{"compound": "LiMgAlH6", "space_group": "#102", "method": "r²SCAN", "EFG Vzz (Li) [×10²¹ V/m²]": -0.02, "asymmetry parameter of the electric field gradient at Li": 0.27, "absolute value of the nuclear quadrupole coupling constant of lithium [MHz]": 0.019, "Li NQR frequency ν_NQR (highest line) [MHz]": 0.010, "EFG Vzz (Mg) [×10²¹ V/m²]": -0.58, "asymmetry parameter of the electric field gradient at Mg": 0.67}